At the ωB97X-D3(BJ) level, gaseous Ru(acac)2(cod)⁻ (doublet, anion of: bis(acetylacetonato)(1,5-cyclooctadiene)ruthenium) shows a zero-point energy correction of 11.126 eV. According to hybrid DFT (HSE06), La,Gd-codoped m-Hf0.5Zr0.5O2 (P21/c), 6.25% La and 6.25% Gd per cation site, compensating V_O on 3.12% of O sites (zero external stress, random alloy modelled by one Hf14Zr14La2Gd2O62 SQS) (remark: not checked against measurements) has an average ion-clamped dielectric constant ε_∞ of 4.32. At the DD-PBE0 on HSE06 geometries level, B on Si's site next to interstitial K in alpha-quartz SiO2 (P3221) (charge +1, spin 1/2, about C1 symmetry, nucleus: K with 7 O at 2.44 to 2.93 Å, part of the defect, 2.44 Å from the atom with the most spin) shows a quadrupole coupling constant C_Q of ³⁹K of 3.72 MHz and a N↑ − N↓ in the atom's Voronoi cell of -0.001 electrons. At the DFT (r2SCAN) level, a freestanding 2.31-nm-thick (111)-oriented thin film of TiAl (P4/mmm, tetragonal) (slab of 10 atomic layers, T = 300 K, current in the [1-10] direction, Miller indices based on the 4-atom cell) (remark: not checked against measurements; a lower magnetic state may have been missed; magnetic here, unlike the bulk, perhaps spuriously; functionals differ widely on its moments) shows a ballistic electrical conductance per unit width with a rigid -0.2 eV shift of the Fermi level of 15.6 G₀/nm, a ballistic electrical conductance per unit width with a rigid -0.1 eV shift of the Fermi level of 16.8 G₀/nm, a ballistic electrical conductance per unit width with a rigid +0.1 eV shift of the Fermi level of 14.8 G₀/nm and a ballistic electrical conductance per unit width with a rigid +0.2 eV shift of the Fermi level of 14.3 G₀/nm. According to DFT (r2SCAN), the recoil ejection of HfF4 from the surface of a-HfO2 with OH at 6.7 per nm², then fluorine-substituted (F for OH, 6.7 per nm²) (outward kick normal to the surface on all of HfF4 including shared ligands, 2 Hf-O and 3 F-Hf bonds to the surface, Hf 1.90 Å below the highest atom, A = 1.19 nm², T = 0 K) (remark: not checked against measurements; a learned potential made the glass) has an unrelaxed removal energy of neutral HfF4 (all atoms fixed) of 12.96 eV. According to r²SCAN+rVV10, the reaction N2H4 → NHNH2* + H* (dissociative adsorption) on bare GaAs(110) (1.35 nm² cell) has a Bader partial charge of the reacting gallium atom at the transition state of 0.92 e, a Bader partial charge of the reacting arsenic atom at the transition state of -0.62 e, a Bader partial charge of the reacting nitrogen atom at the transition state of -0.80 e and a Bader partial charge of the reacting hydrogen atom at the transition state of 0.10 e. According to RPBE//rev-vdW-DF2, the reaction Ir(CH2CHCH2)(CO)3* + H* → Ir(CO)3* + CH3CHCH2* on Ir(100) (remark: this method puts whole depositions too far uphill) has a reaction energy with each species adsorbed separately of -0.23 eV. According to optB88-vdW//rev-vdW-DF2, the surface step Si3H8* + Br* → SiH3SiH2SiH2* + HBr* on Si-terminated tetragonal MoSi2(112) with 6.5 Br per nm² already adsorbed (1.24 nm² of surface per periodic cell) (remark: the same calculation in rev-vdW-DF2 missed its lab check on clean surfaces' barriers; the surface itself rearranges; the layer rearranges into a higher form than its reference, and a lower one may exist; the layer has a lower arrangement that the search missed; the barrier may be too high, as the path starts above the reactants' lowest state) has an activation energy of the reverse reaction from the separately adsorbed products of 1.50 eV. At the PBEsol ΔSCF on r²SCAN+rVV10 geometries level, a surface O atom (bonded to H and Si, and to Ti of the adsorbate; donating an H bond to O; 0.1 Å above the adsorbate-free surface's top heavy atom) beside intact adsorbed TiI4 on OH- and H-passivated Si(100)-2×1 (one of each per dimer, OH lining one side of the row and H the other) (coverage 0.85 × 10¹⁴ cm⁻²) (remark: its lab check passed, but had no case like this; the surface is metastable, as it has a lower form) shows an E_B(O 1s) (adsorbate-free surface E_vac = 0, calibrated to one experimental line) of 536.90 eV. According to LC-ωPBE-D3(BJ)/SMD//B3LYP-D4, the Sn-O bond-breaking reaction in aqueous etching of Sn silicate by the F⁻ ion (cluster model SnF3-OSi(OH)3) (microsolvated by 3 extra waters, 1 mol/L etchant, metal binds the entering ligand first) (remark: this method missed its lab check; includes the metal's uptake of water; the metal may hold too few waters; forms with a further bridge, which can be much lower, were left out) has a Gibbs free energy of the reactant complex relative to the separated reactants at 25 °C of -141.6 kJ mol⁻¹, a Gibbs free energy of the first transition state (Sn-F bond formation and 2 H transfers) relative to the separated reactants at 25 °C of -82.6 kJ mol⁻¹, a Gibbs free energy of the first intermediate (bond intact, new non-water ligand on the metal) relative to the separated reactants at 25 °C of -158.1 kJ mol⁻¹, a ΔG of TS2 vs. separated reactants (H transfer, 25 °C) of -124.2 kJ mol⁻¹, a G(INT2) − G(separated reactants) at 25 °C (bond intact, new non-aqua ligand on the metal) of -133.4 kJ mol⁻¹ and a relative free energy of the product complex (PC) at 25 °C, with the sum of the isolated reactants set to zero of -140.8 kJ mol⁻¹. According to hybrid DFT (HSE06), N vacancy close to the Al0.25Ga0.75N(0001)/Al2O3 interface (0.9 Å into the Al0.25Ga0.75N from interface 2 (N-face (000-1) Al0.25Ga0.75N against Al2O3), site bonded to 1 Al + 3 Ga) (remark: one site in one model; this method missed its lab check) has a (+1/0) charge transition level above the VBM of Al0.25Ga0.75N of 3.66 eV, an E_CBM(Al0.25Ga0.75N) − ε(+1/0) of 0.06 eV, an ε(+1/0) − E_VBM, a-Al2O3 of 4.69 eV and a (+1/0) charge transition level below the CBM of amorphous Al2O3 of 0.75 eV. According to r²SCAN+rVV10, the clean GaN(10-10) surface with an adsorbed Re_5 cluster (lowest total energy among the structures sampled, no cluster-surface reaction) (remark: this method missed its lab check; a larger cell may hold a lower, longer shape) has an E_form per atom (vs. bulk metal) of 2.69 eV and a mean adsorption energy per atom relative to free atoms (positive = exothermic) of 5.27 eV.